First-principles data

Fe2PtNi9 (Cmmm), +0.8% uniaxial strain along [100] | GGA-PBEsol | largest Pt–ligand distance in the first coordination shell 2.555 Å | avg. transverse strain εT -0.241 %
Co₂Fe₂NiPt (Amm2) | GGA-PBE | largest Pt–ligand distance in the first coordination shell 3.043 Å
Ir₂PdPtSi₄ (Pm), -2.4% biaxial strain in the (001) plane | GGA-PBEsol | largest Pt–ligand distance in the first coordination shell 2.996 Å | out-of-plane strain ε⊥ for the (001) orientation 2.228 %
Pt4GeSi3 (Pm), -2.4% biaxial strain in the (100) plane | r2SCAN meta-GGA | largest Pt–ligand distance in the first coordination shell 3.109 Å | out-of-plane strain ε⊥ for the (100) orientation 2.750 %
Al₂NiPt (Pmn2₁), +1% biaxial strain in the (100) plane | GGA-PBE | largest Pt–ligand distance in the first coordination shell 2.817 Å | out-of-plane strain ε⊥ for the (100) orientation -0.891 %
Co₂Ge₈NiPt (C2/m), +1.6% biaxial strain in the (001) plane | r2SCAN meta-GGA | largest Pt–ligand distance in the first coordination shell 2.634 Å | out-of-plane strain ε⊥ for the (001) orientation -1.716 %
PtNiGe2 (P21/m), +1.5% biaxial strain in the (001) plane | GGA-PBEsol | largest Pt–ligand distance in the first coordination shell 2.935 Å | out-of-plane strain ε⊥ for the (001) orientation -1.675 %
GePtSiTi (Pmc2₁), +4.5% biaxial strain in the (001) plane | r2SCAN meta-GGA (remark: doubtful) | largest Pt–ligand distance in the first coordination shell 2.666 Å